Within PBEsol on r²SCAN geometries, Y migration by the vacancy mechanism in TiN (Fm-3m) (on Ti's site, paired with a vacancy of Ti) (remark: the same calculation in r2SCAN missed its lab check) is found to have an extrinsic diffusion activation energy (fixed vacancy concentration) of 3.69 eV.

Vacancy-mediated Li diffusion in MoC (#187) (replacing molybdenum, with a molybdenum-site vacancy as its partner) was studied in DFT (r2SCAN) (remark: this method missed its lab check), where its extrinsic diffusion activation energy (fixed vacancy concentration) equals 1.93 eV.